DFT results

1. orthorhombic AuSb(100) slab (#62), 12.3 Å slab: HSE06 hybrid DFT (remark: doubtful: it includes the strain energy of another functional's geometry) surface energy γ 0.59 J m⁻²
2. Sc4AsSe4 (I4/m): DFT (PBEsol) B0 68 GPa
3. triclinic Cu2HgBr3I (#1): DD-RSH-CAM computed maximum gap around the Fermi energy 2.502 eV, computed occupied-unoccupied gap 2.502 eV
4. monoclinic Nb4Au(001) slab (#12), 10.8 Å slab: r2SCAN meta-GGA computed band gap 0.00 eV
5. In3Ga2P3Sb2 (Cm): r²SCAN+D4 (remark: doubtful: it includes the strain energy of another functional's geometry) formation energy -0.28 eV atom⁻¹
6. beta-Mg2SiO4, Nb_Si defect, 1/4 substitution: CAM-B3LYP computed occupied-unoccupied gap 5.552 eV, net magnetic moment of the simulation cell (spin only) 1 μB, largest atomic spin magnetic moment 0.732 μB
7. monoclinic Pt5Ni3Cu8 (#12), Au_Pt defect (site 1 of 3), 1/15 substitution: r2SCAN meta-GGA lattice constant a 8.583 angstrom, length of lattice vector b 2.683 angstrom, cell length c 17.98 angstrom, average distance from the dopant site to its 12 nearest neighbors 2.670 angstrom, ΔV_atom/V_atom 0.343 %
8. tetragonal CoTe (#129): rVV10 electronic density of states near the Fermi level (within about 0.2 eV) 1.026 states/eV per atom, average vF 2.852 10⁵ m/s